Simulation summary

1. ThC (thorium monocarbide), (001) slab, ≈8 Å thick, Th → Zr substitution at the outermost Th sites: r2SCAN density of states within about 0.2 eV of the Fermi level 0.426 states/eV per atom
2. rhombohedral Au2SnSb2 (R-3m, rhombohedral), (0001) surface, 8.0 Å slab: r2SCAN density of states within about 0.2 eV of the Fermi level 0.906 states/eV per atom
3. cubic CaYPt2 (Fm-3m, cubic), (110) surface, 12.1 Å slab: HSE06 (remark: doubtful) density of states within about 0.2 eV of the Fermi level 0.506 states/eV per atom
4. In8Al, (100) slab, around 10 Å in thickness: HSE06 density of states within about 0.2 eV of the Fermi level 0.411 states/eV per atom
5. rhombohedral HfTiNi2 (R-3m, rhombohedral), (11-20) surface, 6.2 Å slab: MGGAC density of states within about 0.2 eV of the Fermi level 0.980 states/eV per atom
6. tetragonal TaAs2 (tantalum diarsenide) (I4/mmm, tetragonal), (101) surface, 9.5 Å slab: HSE06 (remark: doubtful) density of states within about 0.2 eV of the Fermi level 0.322 states/eV per atom
7. orthorhombic NiAu6Cu5 (Immm, orthorhombic), (001) surface, 6.0 Å slab: r2SCAN density of states within about 0.2 eV of the Fermi level 0.437 states/eV per atom
8. Cu2Al (Cmcm), (001) surface, 10.6 Å film: WC density of states within about 0.2 eV of the Fermi level 0.278 states/eV per atom
9. tetragonal La2Pd2Sn (P4/mbm, tetragonal), (101) surface, 12.2 Å slab: HSE06 density of states within about 0.2 eV of the Fermi level 0.480 states/eV per atom
10. rhombohedral SrCu3 (R-3m, rhombohedral), (11-20) surface, 4.2 Å slab: PBEsol density of states within about 0.2 eV of the Fermi level 0.408 states/eV per atom
11. tetragonal NbMoO4 (I-4m2, tetragonal): PBEsol density of states within about 0.2 eV of the Fermi level 0.264 states/eV per atom, shear modulus (Hill average) 109.6 GPa, Young's modulus (Hill average) 279.4 GPa, elastic constant C11 705.8 GPa, elastic constant C12 98.03 GPa, elastic constant C13 34.18 GPa
12. monoclinic Hf2Mo2C3 (C2/m, monoclinic), (001) surface, 10.4 Å slab: HSE06 density of states within about 0.2 eV of the Fermi level 0.368 states/eV per atom
13. Pd2AgSb, (110) slab, ~9 Å thick, indexed on the ordered crystal's axes, outermost Ag replaced by Au: HSE06 density of states within about 0.2 eV of the Fermi level 0.419 states/eV per atom
14. triclinic ScAu8Ga2 (P-1, triclinic), (100) surface, 9.9 Å slab: r2SCAN density of states within about 0.2 eV of the Fermi level 0.324 states/eV per atom
15. monoclinic VMo4 (C2/m, monoclinic), (100) surface, 18.9 Å slab: MS-PBEl density of states within about 0.2 eV of the Fermi level 0.655 states/eV per atom
16. TiNb (P4/mmm), (110) surface, 9.7 Å film: r2SCAN density of states within about 0.2 eV of the Fermi level 1.490 states/eV per atom
17. ScPd2Cu, (100) slab, t_film ≈ 10 Å, surface ∥ parent {110}_tet, Ag replacing the outermost Cu: HSE06 density of states within about 0.2 eV of the Fermi level 0.322 states/eV per atom
18. tetragonal HfTiCu (I4mm, tetragonal): vdW-DF2 density of states within about 0.2 eV of the Fermi level 0.671 states/eV per atom, mean Fermi velocity 3.292 10⁵ m/s
19. BaZn2 (Imma): PBEsol density of states within about 0.2 eV of the Fermi level 0.618 states/eV per atom
20. orthorhombic Rh2Sn (Pnma, orthorhombic), (110) surface, 6.7 Å slab: r2SCAN density of states within about 0.2 eV of the Fermi level 0.886 states/eV per atom
21. rhombohedral Ti4C (R-3m, rhombohedral), (10-11) surface, 10.3 Å slab: vdW-DF-cx density of states within about 0.2 eV of the Fermi level 1.105 states/eV per atom
22. tetragonal Ba2NbO4 (I4/mmm, tetragonal), (001) surface, 19.8 Å slab: PBEsol density of states within about 0.2 eV of the Fermi level 0.443 states/eV per atom
23. MgPd3Au3 (P63/m), (10-10) surface, 12.8 Å film: r2SCAN density of states within about 0.2 eV of the Fermi level 0.275 states/eV per atom
24. LaPdZnGe2 (I-4m2): PBEsol density of states within about 0.2 eV of the Fermi level 0.249 states/eV per atom, shear modulus (Hill average) 47.21 GPa, Young's modulus (Hill average) 123.1 GPa, elastic constant C11 171.8 GPa, elastic constant C12 56.99 GPa, elastic constant C13 78.92 GPa
25. tetragonal Nb2Co2In (P4/mbm, tetragonal), (100) surface, 7.0 Å slab: LDA density of states within about 0.2 eV of the Fermi level 0.999 states/eV per atom
26. orthorhombic SrCaGa2 (Amm2, orthorhombic), (010) surface, 8.5 Å slab: r2SCAN density of states within about 0.2 eV of the Fermi level 0.572 states/eV per atom
27. ZrTaSi, (001) slab, ~7 Å thick, indexed on the ordered crystal's axes, outermost Zr replaced by Hf: PBEsol density of states within about 0.2 eV of the Fermi level 0.587 states/eV per atom
28. monoclinic HfPdSi (P2_1/m, monoclinic), (010) surface, 5.8 Å slab: r2SCAN density of states within about 0.2 eV of the Fermi level 0.520 states/eV per atom
29. orthorhombic AgCu2AuSn2 (Cmcm, orthorhombic), (010) surface, 18.9 Å slab: HISS density of states within about 0.2 eV of the Fermi level 0.261 states/eV per atom
30. trigonal TiCo2P2 (P-3m1, trigonal), (11-20) surface, 5.4 Å slab: PBEsol density of states within about 0.2 eV of the Fermi level 1.065 states/eV per atom
31. Zr2TiNbN4 (P4mm), (110) surface, 4.4 Å film: vdW-DF3-opt2 density of states within about 0.2 eV of the Fermi level 0.605 states/eV per atom
32. rhombohedral Nb3WC4 (R-3m, rhombohedral), (11-20) surface, 6.3 Å slab: HSE06 (remark: doubtful) density of states within about 0.2 eV of the Fermi level 0.337 states/eV per atom